Simulation summary

crystal & system & theory & remark & C_Q(¹⁷O) [MHz] \\
\hline
amorphous InGaZnO4 quenched at 270 K/ps & O atom (bonded to 1 In, 1 Ga and 2 Zn; to 1 In, 1 Ga and 1 Zn without the defect; 3.99 Å from the defect) at interstitial H (charge +1; as a hydroxyl; nearest metals Zn at 2.3 Å, Zn at 2.4 Å, Ga at 2.5 Å, Ga at 2.8 Å and In at 3.2 Å) & LAK on r2SCAN geometries & such values missed their lab check; a learned potential made the glass & 3.58 \\